DFT results

Nb2B3 (Cmcm), (011) top surface, current in that plane and perpendicular to [100], single crystal with fully diffuse surfaces by r2SCAN + a Boltzmann size-effect model (remark: not checked against measurements; its bulk resistivity comes from a calculation that missed its lab check) => thin-film resistivity at 295 K and 5 nm thickness 31.1 μΩ cm, thin-film resistivity at 295 K and 10 nm thickness 23.9 μΩ cm, thin-film resistivity at 295 K and 20 nm thickness 20.0 μΩ cm
Ru2Al3 (I4/mmm), (111) top surface, current along [1-10], single crystal with fully diffuse surfaces by r2SCAN + a Boltzmann size-effect model (remark: not checked against measurements; its bulk resistivity comes from a calculation that missed its lab check) => thin-film resistivity at 295 K and 5 nm thickness 24.0 μΩ cm, thin-film resistivity at 295 K and 10 nm thickness 16.3 μΩ cm, thin-film resistivity at 295 K and 20 nm thickness 11.7 μΩ cm
cubic Cu$_4$MgY (F-43m), (001) top surface, current in that plane and perpendicular to [110], single crystal with fully diffuse surfaces by r2SCAN + a Boltzmann size-effect model (remark: not checked against measurements; its bulk resistivity comes from a calculation that missed its lab check) => thin-film resistivity at 295 K and 5 nm thickness 21.0 μΩ cm, thin-film resistivity at 295 K and 10 nm thickness 17.7 μΩ cm, thin-film resistivity at 295 K and 20 nm thickness 15.6 μΩ cm
tetragonal Ag$_2$CaGe$_2$ (I4/mmm), averaged over orientations, single crystal with fully diffuse surfaces by r2SCAN + a Boltzmann size-effect model (remark: not checked against measurements; its bulk resistivity comes from a calculation that missed its lab check) => thin-film resistivity at 295 K and 5 nm thickness 27.4 μΩ cm, thin-film resistivity at 295 K and 10 nm thickness 20.0 μΩ cm, thin-film resistivity at 295 K and 20 nm thickness 15.9 μΩ cm, thin-film resistivity at 295 K and 50 nm thickness 13.4 μΩ cm
B2 MgAg (Pm-3m), (001) top surface, current in that plane and perpendicular to [100], single crystal with fully diffuse surfaces by r2SCAN + a Boltzmann size-effect model (remark: not checked against measurements; its bulk resistivity comes from a calculation that missed its lab check) => thin-film resistivity at 295 K and 5 nm thickness 11.6 μΩ cm, thin-film resistivity at 295 K and 10 nm thickness 7.89 μΩ cm, thin-film resistivity at 295 K and 20 nm thickness 5.85 μΩ cm
orthorhombic Pd$_2$MgCa$_2$ (Immm), averaged over orientations, single crystal with fully diffuse surfaces by RPBE + a Boltzmann size-effect model (remark: not checked against measurements; its bulk resistivity comes from a calculation that missed its lab check) => thin-film resistivity at 295 K and 5 nm thickness 20.6 μΩ cm, thin-film resistivity at 295 K and 10 nm thickness 14.2 μΩ cm, thin-film resistivity at 295 K and 20 nm thickness 10.5 μΩ cm, thin-film resistivity at 295 K and 50 nm thickness 8.17 μΩ cm
cubic InPdLi$_2$ (F-43m), averaged over orientations, single crystal with fully diffuse surfaces by r2SCAN + a Boltzmann size-effect model (remark: not checked against measurements; its bulk resistivity comes from a calculation that missed its lab check) => thin-film resistivity at 295 K and 5 nm thickness 16.7 μΩ cm, thin-film resistivity at 295 K and 10 nm thickness 12.6 μΩ cm, thin-film resistivity at 295 K and 20 nm thickness 10.4 μΩ cm, thin-film resistivity at 295 K and 50 nm thickness 9.07 μΩ cm
orthorhombic PdSi, (001) top surface, current along [010], single crystal with fully diffuse surfaces by r2SCAN + a Boltzmann size-effect model (remark: not checked against measurements; its bulk resistivity comes from a calculation that missed its lab check) => thin-film resistivity at 295 K and 5 nm thickness 31.0 μΩ cm, thin-film resistivity at 295 K and 10 nm thickness 24.1 μΩ cm, thin-film resistivity at 295 K and 20 nm thickness 20.4 μΩ cm